DFT results

Q: What does r²SCAN give for wakefieldite (CeVO4)?
A: The spin moment of Ce is 0.86 μB.